Relaxed structures from a DFT study of the Sb vacancy at the Al core of the 30° Shockley partial in AlSb (F-43m)

They can include metastable forms and reference structures, such as a clean host or a free molecule. Learned potentials proposed many of the starting structures, and made any amorphous part.

The defect in the dipole's cell (Al288Sb287, charge +2, net moment 1 μB), relaxed in r2SCAN:
575
Lattice="23.3494 -21.4254 1.0394 22.1577 21.4254 -0.9375 0 0 17.4789" pbc="T T T"
Sb 13.609 10.253 -0.41
Al 31.294 11.134 -0.325
Al 16.141 11.16 -0.296
Sb 16.16 13.863 -0.291
Sb 18.729 6.687 -0.22
Sb 26.309 6.669 -0.175
Al 21.259 7.564 -0.18
Al 28.821 7.556 -0.227
Sb 21.228 10.239 -0.2
Sb 28.789 10.226 -0.238
Al 23.754 11.122 -0.189
Sb 23.754 13.798 -0.155
Al 18.713 14.707 -0.183
Al 26.273 14.686 -0.183
Sb 23.871 3.106 -0.09
Al 18.801 4.014 -0.142
Al 26.382 3.998 -0.11
Sb 18.775 17.389 -0.094
Sb 26.297 17.362 -0.102
Al 21.323 18.287 -0.058
Al 24.005 0.436 0.042
Al 16.575 0.457 0.048
Sb 14.119 -0.489 0.137
Al 14.142 -3.17 0.3
Al 29.266 -3.119 0.256
Sb 31.904 -7.568 0.419
Sb 34.45 -3.922 0.418
Al 11.684 -6.868 0.503
Al 34.432 -6.63 0.522
Sb 11.711 -4.239 0.509
Sb 9.136 -7.637 0.643
Al 6.644 -3.155 0.77
Al 36.999 -3.068 0.871
Sb 6.693 -0.462 0.928
Al 4.246 0.486 1.038
Sb 44.876 -0.455 1.145
Al 42.386 0.475 1.223
Sb 4.611 3.141 1.32
Sb 37.106 -0.399 1.361
Al 7.18 4.008 1.394
Sb 7.238 6.688 1.494
Al 37.554 4.171 1.704
Sb 37.617 6.811 1.691
Al 9.79 7.542 1.699
Sb 12.441 3.072 1.824
Sb 35.068 3.294 1.844
Al 32.587 7.611 1.815
Sb 32.571 10.271 1.835
Al 12.339 11.162 1.753
Al 14.969 4.004 1.949
Sb 14.91 6.683 1.861
Sb 30.095 6.677 1.947
Al 17.443 7.579 1.944
Sb 17.42 10.265 1.904
Sb 10.434 -0.671 1.997
Al 30.155 4.005 2.022
Sb 22.526 6.673 2.014
Al 25.047 7.557 2.01
Sb 25.012 10.23 1.993
Al 19.958 11.134 1.977
Al 27.53 11.113 1.955
Sb 19.97 13.814 2.006
Sb 27.52 13.784 1.985
Al 22.502 14.699 2.035
Sb 32.741 -0.452 2.145
Sb 20.077 3.117 2.066
Sb 27.655 3.106 2.076
Al 22.599 4 2.083
Sb 22.551 17.377 2.122
Al 25.08 18.281 2.107
Sb 25.312 -0.456 2.221
Al 20.244 0.449 2.245
Al 27.822 0.437 2.187
Sb 17.736 -0.448 2.292
Al 12.82 0.446 2.254
Sb 20.413 -18.28 2.412
Al 22.94 -17.378 2.364
Sb 22.999 -14.705 2.447
Al 22.993 -6.68 2.449
Sb 22.929 -4.009 2.375
Al 17.878 -3.12 2.404
Al 25.45 -3.126 2.381
Al 17.982 -13.772 2.525
Al 25.529 -13.818 2.454
Sb 17.982 -11.11 2.542
Sb 25.549 -11.142 2.484
Al 28.081 -10.261 2.53
Al 20.501 -10.232 2.489
Sb 20.473 -7.563 2.468
Sb 28.07 -7.583 2.499
Sb 15.378 -4.03 2.5
Sb 30.56 -4.014 2.479
Al 33.08 -3.08 2.537
Al 15.42 -6.703 2.553
Al 30.6 -6.692 2.579
Al 10.399 -3.286 2.62
Sb 33.163 -11.185 2.686
Al 12.934 -10.284 2.683
Sb 12.921 -7.624 2.713
Sb 35.71 -7.563 2.731
Al 35.011 0.775 2.675
Al 7.875 -6.762 2.843
Al 38.253 -6.699 2.947
Sb 7.885 -4.097 2.905
Sb 38.318 -4.013 3.02
Al 8.155 0.453 3.001
Al 40.88 -3.136 3.144
Sb 3.068 -0.462 3.226
Al 0.58 0.466 3.287
Sb 41.134 -0.463 3.379
Al 38.65 0.439 3.493
Sb 8.499 3.078 3.563
Sb 38.807 3.127 3.78
Al 11.078 3.905 3.942
Sb 11.073 6.61 3.913
Al 36.355 7.648 3.897
Al 33.855 4.199 4.045
Sb 33.826 6.832 4.019
Al 13.607 7.546 4.023
Sb 13.609 10.243 3.961
Al 31.312 11.13 4.045
Sb 18.72 6.684 4.146
Al 28.833 7.567 4.138
Sb 28.798 10.237 4.13
Al 16.147 11.131 4.086
Sb 16.171 13.817 4.1
Sb 16.257 3.114 4.175
Sb 31.424 3.109 4.195
Al 18.791 4.007 4.23
Sb 26.321 6.671 4.192
Al 21.253 7.563 4.189
Sb 21.226 10.241 4.165
Al 23.754 11.126 4.179
Sb 23.761 13.805 4.21
Al 18.71 14.697 4.196
Al 26.285 14.695 4.185
Sb 23.878 3.11 4.278
Al 26.388 3.998 4.257
Sb 18.769 17.376 4.288
Sb 26.335 17.376 4.263
Al 21.308 18.281 4.322
Sb 29.02 -0.462 4.422
Sb 21.546 -0.448 4.42
Al 16.411 0.45 4.445
Al 24.052 0.441 4.402
Al 31.511 0.417 4.354
Sb 24.17 -18.286 4.542
Al 19.153 -17.374 4.61
Al 26.709 -17.384 4.553
Sb 26.783 -14.709 4.642
Al 21.741 -13.81 4.64
Sb 24.257 -7.576 4.643
Sb 19.152 -4.012 4.586
Sb 26.726 -4.024 4.588
Al 21.662 -3.119 4.552
Al 29.248 -3.125 4.628
Sb 13.881 -0.47 4.563
Sb 19.22 -14.702 4.684
Al 29.324 -13.827 4.709
Sb 21.753 -11.136 4.67
Sb 29.358 -11.144 4.727
Al 24.278 -10.25 4.665
Al 16.722 -10.239 4.74
Sb 16.699 -7.574 4.724
Al 19.211 -6.682 4.656
Al 26.785 -6.697 4.669
Al 14.099 -3.14 4.675
Sb 14.212 -11.132 4.846
Al 31.897 -10.261 4.845
Sb 31.91 -7.564 4.784
Sb 34.475 -3.916 4.77
Al 11.625 -6.697 4.882
Al 34.441 -6.626 4.879
Sb 11.59 -4 4.893
Sb 9.131 -7.627 5.014
Al 6.706 -3.162 5.135
Al 37.052 -3.108 5.211
Sb 6.96 -0.477 5.241
Al 35.1 0.731 5.278
Al 4.43 0.453 5.374
Sb 44.819 -0.462 5.547
Al 42.334 0.464 5.618
Sb 37.419 -0.479 5.675
Sb 4.636 3.123 5.681
Al 7.196 3.997 5.745
Sb 7.247 6.679 5.852
Al 37.601 4.104 5.983
Sb 37.633 6.758 6.042
Al 9.794 7.539 6.061
Al 12.338 11.16 6.119
Sb 12.399 3.044 6.217
Sb 35.118 3.244 6.163
Sb 14.898 6.661 6.236
Al 32.578 7.628 6.235
Sb 32.567 10.284 6.231
Al 14.946 3.977 6.328
Sb 30.089 6.685 6.322
Al 17.437 7.556 6.319
Sb 17.424 10.238 6.281
Al 19.959 11.122 6.348
Al 27.529 11.107 6.325
Sb 20.083 3.121 6.432
Al 30.145 4.012 6.359
Sb 22.528 6.675 6.381
Al 25.05 7.555 6.375
Sb 25.01 10.228 6.361
Sb 19.978 13.802 6.375
Sb 27.513 13.777 6.36
Al 22.508 14.696 6.403
Sb 32.957 -0.396 6.495
Sb 27.647 3.107 6.451
Al 22.605 4.002 6.451
Sb 22.564 17.374 6.485
Al 25.09 18.285 6.465
Sb 17.765 -0.452 6.595
Sb 25.285 -0.459 6.622
Al 27.786 0.438 6.601
Al 20.266 0.451 6.578
Al 22.915 -17.381 6.735
Sb 20.388 -18.288 6.775
Sb 22.99 -14.708 6.816
Al 25.519 -13.813 6.825
Sb 20.469 -7.569 6.844
Al 22.989 -6.685 6.823
Sb 15.38 -4.034 6.843
Sb 22.924 -4.013 6.752
Sb 30.58 -3.997 6.838
Al 17.88 -3.123 6.76
Al 25.443 -3.129 6.754
Al 12.665 0.426 6.805
Al 17.983 -13.788 6.884
Sb 17.981 -11.122 6.915
Sb 25.547 -11.137 6.853
Al 28.081 -10.255 6.901
Al 20.498 -10.239 6.861
Sb 28.077 -7.575 6.867
Al 15.426 -6.705 6.911
Al 30.609 -6.681 6.94
Al 33.104 -3.05 6.871
Al 12.932 -10.282 7.031
Sb 12.923 -7.624 7.015
Sb 33.163 -11.189 7.051
Sb 35.705 -7.566 7.097
Al 7.869 -6.776 7.223
Al 10.372 -3.284 7.195
Al 38.253 -6.721 7.32
Sb 7.862 -4.114 7.311
Sb 38.314 -4.039 7.398
Al 40.868 -3.143 7.522
Sb 3.105 -0.454 7.531
Al 0.607 0.461 7.618
Al 7.997 0.48 7.555
Sb 10.366 -0.666 7.808
Sb 41.075 -0.468 7.796
Al 38.602 0.499 7.874
Sb 8.462 3.108 7.954
Sb 38.794 3.157 8.15
Al 36.366 7.615 8.249
Al 11.056 3.92 8.324
Sb 11.064 6.62 8.286
Sb 13.609 10.242 8.328
Al 33.868 4.046 8.38
Sb 33.862 6.716 8.382
Al 13.603 7.546 8.393
Al 31.295 11.13 8.427
Sb 16.277 3.114 8.542
Sb 18.728 6.688 8.521
Al 28.823 7.555 8.514
Sb 21.227 10.24 8.538
Sb 28.789 10.225 8.503
Al 16.151 11.118 8.458
Al 23.753 11.122 8.549
Sb 16.184 13.804 8.466
Sb 31.393 3.137 8.556
Al 18.8 4.014 8.598
Al 26.386 3.997 8.631
Sb 26.31 6.669 8.566
Al 21.258 7.564 8.559
Sb 23.752 13.798 8.583
Al 18.723 14.688 8.564
Al 26.272 14.686 8.556
Sb 18.794 17.369 8.647
Sb 26.296 17.361 8.637
Al 31.632 0.483 8.651
Sb 23.874 3.107 8.652
Al 21.333 18.281 8.69
Sb 29.126 -0.452 8.769
Sb 21.497 -0.448 8.802
Al 24.01 0.437 8.788
Al 16.574 0.457 8.787
Sb 24.17 -18.291 8.901
Al 26.712 -17.39 8.91
Al 21.646 -3.12 8.924
Sb 14.118 -0.488 8.876
Al 19.154 -17.381 8.981
Sb 26.782 -14.715 9.002
Al 21.738 -13.813 9.01
Sb 21.756 -11.139 9.039
Al 24.28 -10.25 9.036
Sb 24.264 -7.575 9.012
Al 19.196 -6.684 9.027
Al 26.791 -6.691 9.036
Sb 19.133 -4.011 8.958
Sb 26.736 -4.016 8.954
Al 14.14 -3.169 9.041
Al 29.26 -3.122 8.984
Sb 19.219 -14.708 9.053
Al 29.326 -13.842 9.071
Sb 29.355 -11.156 9.094
Al 16.708 -10.249 9.107
Sb 16.681 -7.579 9.097
Sb 34.44 -3.932 9.13
Sb 14.194 -11.141 9.212
Al 31.893 -10.271 9.211
Sb 31.9 -7.574 9.151
Al 11.682 -6.866 9.248
Al 34.428 -6.639 9.243
Sb 11.71 -4.238 9.251
Sb 9.135 -7.639 9.389
Al 6.643 -3.155 9.509
Al 37.005 -3.137 9.555
Sb 6.69 -0.462 9.67
Al 4.243 0.484 9.781
Sb 44.869 -0.462 9.914
Sb 37.212 -0.473 9.966
Al 42.367 0.449 9.971
Sb 4.608 3.139 10.059
Al 7.179 4.007 10.133
Sb 7.237 6.686 10.233
Al 37.587 4.069 10.379
Sb 37.63 6.729 10.416
Al 9.789 7.538 10.438
Al 12.339 11.152 10.488
Sb 12.44 3.072 10.564
Sb 35.091 3.226 10.588
Sb 14.91 6.682 10.602
Al 32.595 7.597 10.574
Sb 32.573 10.26 10.588
Sb 10.433 -0.67 10.734
Al 14.969 4.003 10.69
Sb 30.096 6.678 10.693
Al 17.446 7.57 10.693
Al 25.045 7.557 10.749
Sb 25.01 10.23 10.732
Sb 17.426 10.251 10.662
Al 19.962 11.126 10.722
Al 27.528 11.113 10.694
Sb 27.519 13.784 10.725
Sb 20.076 3.117 10.806
Sb 27.658 3.106 10.822
Al 22.598 4.001 10.822
Al 30.157 4.007 10.762
Sb 22.524 6.673 10.754
Sb 19.977 13.806 10.754
Al 22.508 14.695 10.78
Al 25.085 18.28 10.85
Sb 32.79 -0.443 10.918
Al 27.832 0.437 10.94
Sb 22.559 17.373 10.869
Sb 25.319 -0.457 10.969
Sb 17.733 -0.449 11.032
Al 12.82 0.446 10.993
Al 20.24 0.449 10.984
Sb 20.395 -18.303 11.142
Al 22.923 -17.389 11.103
Sb 22.929 -4.012 11.115
Al 17.877 -3.121 11.144
Al 25.45 -3.128 11.12
Sb 22.99 -14.716 11.184
Al 17.978 -13.8 11.25
Al 25.521 -13.824 11.193
Sb 25.544 -11.148 11.222
Al 20.495 -10.245 11.226
Sb 20.47 -7.573 11.207
Sb 28.066 -7.586 11.237
Al 22.99 -6.685 11.188
Sb 15.376 -4.031 11.24
Sb 30.548 -4.019 11.209
Al 33.064 -3.09 11.237
Sb 17.977 -11.133 11.278
Al 28.077 -10.265 11.267
Al 15.419 -6.705 11.293
Al 30.597 -6.699 11.309
Al 35.171 0.655 11.27
Sb 33.161 -11.189 11.423
Al 12.935 -10.291 11.426
Al 10.397 -3.283 11.36
Sb 12.921 -7.629 11.456
Sb 35.705 -7.57 11.459
Al 7.872 -6.76 11.584
Sb 7.884 -4.096 11.644
Al 38.257 -6.744 11.681
Sb 38.34 -4.043 11.711
Al 8.158 0.455 11.738
Al 40.904 -3.164 11.883
Sb 3.071 -0.463 11.975
Al 0.582 0.463 12.036
Al 38.598 0.396 12.081
Sb 41.087 -0.49 12.163
Sb 8.501 3.08 12.302
Sb 38.787 3.056 12.532
Al 36.372 7.607 12.616
Al 11.08 3.907 12.682
Sb 11.074 6.612 12.653
Sb 13.609 10.247 12.701
Al 33.885 4.128 12.793
Sb 33.848 6.773 12.766
Al 13.609 7.547 12.763
Al 16.145 11.136 12.836
Al 31.308 11.134 12.783
Sb 16.256 3.113 12.915
Sb 31.426 3.112 12.943
Sb 18.722 6.68 12.893
Sb 26.317 6.672 12.931
Al 21.253 7.56 12.931
Al 28.828 7.569 12.878
Sb 21.229 10.237 12.909
Sb 28.796 10.239 12.869
Al 23.755 11.124 12.92
Sb 16.168 13.833 12.852
Al 18.716 14.691 12.942
Al 26.288 14.694 12.926
Sb 23.875 3.109 13.016
Al 18.79 4.003 12.972
Al 26.384 4 12.995
Sb 23.765 13.802 12.953
Sb 18.775 17.374 13.039
Sb 26.34 17.374 13.004
Al 24.044 0.44 13.14
Al 31.551 0.429 13.118
Al 21.314 18.282 13.065
Sb 21.54 -0.452 13.157
Sb 29.055 -0.463 13.173
Al 16.408 0.449 13.184
Sb 24.168 -18.288 13.279
Al 19.15 -17.41 13.344
Al 26.709 -17.385 13.292
Sb 19.15 -4.017 13.325
Sb 26.73 -4.023 13.328
Al 21.66 -3.122 13.291
Sb 13.879 -0.47 13.302
Sb 19.205 -14.729 13.418
Sb 26.782 -14.71 13.38
Al 21.731 -13.825 13.377
Al 29.323 -13.829 13.448
Sb 21.746 -11.148 13.408
Al 24.273 -10.257 13.403
Sb 24.256 -7.581 13.382
Al 19.208 -6.688 13.393
Al 26.785 -6.699 13.409
Al 14.098 -3.14 13.414
Al 29.254 -3.129 13.369
Sb 29.355 -11.146 13.466
Al 16.719 -10.251 13.473
Sb 16.697 -7.584 13.461
Sb 31.897 -7.57 13.521
Sb 34.405 -3.939 13.493
Sb 14.216 -11.165 13.577
Al 31.895 -10.268 13.583
Al 11.624 -6.696 13.62
Al 34.435 -6.665 13.614
Sb 11.589 -3.999 13.632
Sb 9.13 -7.623 13.753
Al 36.975 -3.244 13.83
Al 6.709 -3.159 13.875
Al 35.195 0.622 13.94
Sb 6.97 -0.476 13.98
Al 4.443 0.455 14.112
Sb 44.799 -0.458 14.293
Al 42.323 0.503 14.352
Sb 4.641 3.126 14.419
Al 7.2 4.001 14.483
Sb 7.25 6.684 14.591
Al 37.588 4.084 14.713
Sb 37.635 6.74 14.784
Al 9.798 7.545 14.801
Sb 35.147 3.121 14.925
Al 12.343 11.168 14.86
Sb 12.4 3.046 14.957
Sb 14.898 6.664 14.976
Al 32.58 7.621 14.958
Sb 17.423 10.245 15.027
Sb 32.568 10.278 14.959
Al 14.946 3.978 15.068
Al 30.138 4.016 15.103
Sb 22.528 6.673 15.121
Sb 30.087 6.686 15.058
Al 17.436 7.561 15.062
Al 25.048 7.555 15.115
Sb 25.011 10.227 15.102
Al 19.961 11.122 15.09
Al 27.528 11.108 15.065
Sb 19.98 13.802 15.121
Sb 27.515 13.778 15.1
Al 22.51 14.695 15.143
Sb 33.035 -0.415 15.249
Sb 20.082 3.117 15.173
Sb 27.643 3.107 15.187
Al 22.603 4 15.19
Sb 22.567 17.374 15.226
Al 25.094 18.286 15.204
Sb 17.762 -0.454 15.333
Al 20.262 0.448 15.316
Al 27.778 0.437 15.333
Sb 25.28 -0.462 15.353
Sb 20.394 -18.262 15.523
Al 22.93 -17.371 15.473
Sb 22.925 -4.015 15.491
Al 17.879 -3.125 15.498
Al 25.444 -3.13 15.494
Al 12.666 0.427 15.545
Sb 22.992 -14.7 15.555
Al 17.986 -13.794 15.618
Al 25.523 -13.809 15.563
Sb 25.548 -11.134 15.592
Al 28.083 -10.254 15.641
Al 20.496 -10.242 15.598
Sb 20.468 -7.571 15.582
Sb 28.078 -7.573 15.607
Al 15.425 -6.709 15.646
Al 22.988 -6.687 15.562
Sb 15.379 -4.037 15.58
Sb 30.58 -3.999 15.584
Al 33.106 -3.07 15.645
Sb 17.977 -11.128 15.651
Sb 12.924 -7.63 15.747
Al 30.612 -6.684 15.687
Sb 33.167 -11.181 15.792
Al 12.933 -10.289 15.756
Sb 35.701 -7.549 15.842
Al 10.373 -3.281 15.935
Al 7.868 -6.771 15.961
Al 38.227 -6.64 16.034
Sb 7.863 -4.111 16.05
Sb 38.261 -3.888 16.111
Al 40.855 -3.132 16.255
Sb 3.114 -0.454 16.263
Al 0.621 0.469 16.345
Al 8.002 0.483 16.295
Sb 41.019 -0.443 16.503
Sb 10.369 -0.664 16.55
Sb 8.464 3.111 16.693
Sb 38.818 3.331 16.957
Sb 11.066 6.625 17.026
Al 36.358 7.627 16.982
Al 11.058 3.924 17.063
Al 33.862 4.043 17.111
Sb 33.86 6.713 17.099
Al 13.605 7.554 17.132
Al 38.758 0.734 17.163
Sb 16.277 3.114 17.282
Sb 31.39 3.131 17.288
Al 31.625 0.476 17.38
Sb 29.117 -0.453 17.488
Sb 21.494 -0.45 17.538
Sb 24.179 -18.284 17.639
Al 26.721 -17.385 17.647
Al 19.212 -17.315 17.739
Sb 26.787 -14.71 17.741
Sb 19.133 -4.011 17.696
Sb 26.741 -4.012 17.695
Al 21.646 -3.12 17.662
Sb 19.235 -14.657 17.8
Al 21.759 -13.789 17.753
Al 29.33 -13.837 17.811
Sb 29.359 -11.152 17.834
Sb 21.764 -11.12 17.78
Al 16.708 -10.247 17.845
Al 24.288 -10.24 17.776
Sb 16.68 -7.577 17.834
Sb 24.268 -7.568 17.752
Al 19.196 -6.684 17.765
Al 26.795 -6.687 17.778
Sb 14.191 -11.132 17.942
Al 31.897 -10.265 17.954
